Calculated properties

r²SCAN+U+rVV10 run on MoO(PO4) (P4/n) finished: rms displacement at 298 K (Mo, c) = 0.073 Å, rms displacement at 298 K (Mo, perpendicular to c) = 0.057 Å, rms displacement at 298 K (P, c) = 0.078 Å, rms displacement at 298 K (P, perpendicular to c) = 0.058 Å, rms displacement at 298 K (O, c) = 0.094 Å, rms displacement at 298 K (O, perpendicular to c) = 0.085 Å
r²SCAN+rVV10 run on LaSeCl (Pnma) finished: rms displacement at 298 K (Cl, a) = 0.096 Å, rms displacement at 298 K (Cl, b) = 0.095 Å, rms displacement at 298 K (Cl, c) = 0.091 Å
DFT-r2SCAN run on BaMnAsF (P4/nmm) finished: rms displacement at 298 K (F, c) = 0.114 Å, rms displacement at 298 K (F, perpendicular to c) = 0.107 Å
r²SCAN+rVV10 run on TlSb3F18 (P-3) finished: rms displacement at 298 K (Tl, c) = 0.097 Å, rms displacement at 298 K (Tl, perpendicular to c) = 0.120 Å, rms displacement at 298 K (Sb, c) = 0.112 Å, rms displacement at 298 K (Sb, perpendicular to c) = 0.126 Å, rms displacement at 298 K (F, c) = 0.152 Å, rms displacement at 298 K (F, perpendicular to c) = 0.164 Å